DFT results

[B3LYP-D4/C-PCM with no outer waters] neutral complex [Zr(C₄H₄O₄)(OH)₂(H₂O)₂] in water, distorted octahedral, singlet, ligand bound by 2 carboxyl O; ligand, in any protonation state: succinate: length of the shortest bond between Zr and a carboxyl O of the ligand = 2.090 Å, length of the longest zirconium–carboxyl oxygen bond = 2.122 Å, length of the Zr–O(H) bond = 1.976 Å, shortest Zr–OH2 bond length = 2.284 Å, Zr–H2O bond length (max) = 2.352 Å